formula & space group & system & method & remark & electron effective mass [mₑ] & observed \\
\hline
In$_{3}$AlP$_{4}$ & Pm & - & DFT (PBEsol) & - & 0.10 & - \\
Pb$_{2}$SSe & Pmm2 & - & DFT (PBEsol) & - & 0.12 & - \\
AlB5N6 & R32 & -1% biaxial strain in the (0001) plane & revPBE+D3(BJ) & - & 0.99 & - \\
wurtzite aluminum antimonide & P6$_{3}$mc & - & DFT (PBE) & - & 0.15 & AlSb (zincblende, F-43m): electron mass 0.39 m_e (X minimum) \\
ScGaN$_{2}$ & R$\bar{3}$m & on the lattice of InGaN2 & DFT (PBE) & - & 0.53 & - \\
BaPbTi$_{2}$O$_{6}$ & P4/mmm & on the lattice of BaPbSn2O6 & r2SCAN+rVV10 & doubtful & 0.74 & - \\
Mg$_{3}$CdZn$_{2}$S$_{6}$ & P3m1 & - & DFT (PBEsol) & - & 0.19 & - \\
InGa$_{2}$AlS$_{6}$ & Cm & - & DFT (PBE) & - & 0.19 & - \\